r2SCAN ΔSCF on r2SCAN+rVV10 geometries predicts that a C atom (in C5H5Hf; bonded to H, 2 C and Hf; one of 5 alike) of the adsorbed product of the step O-H* + (O)2Hf(C5H5)(NMe2)* → (O)3Hf(C5H5)* + HNMe2 (earlier: HfCp(NMe2)3 binds at O-H and loses NMe2 as HNMe2, then the grafted group loses NMe2 as HNMe2 to another O-H) on a-SiO₂ (4.1 OH/nm²) (coverage 0.69 per nm²) (remark: not checked against measurements; one small patch, and a learned potential made the glass; the surface is metastable, as it has a lower form; the product may have lower forms) has a core-level C 1s binding-energy shift (relative to C bonded to H, 2 C and Hf in gaseous HfCp(NMe2)3) of 0.70 eV, an initial-state part of the C 1s shift (relative to C bonded to H, 2 C and Hf in gaseous HfCp(NMe2)3) of 1.10 eV and a final-state (screening) part of the C 1s shift (relative to C bonded to H, 2 C and Hf in gaseous HfCp(NMe2)3) of -0.40 eV.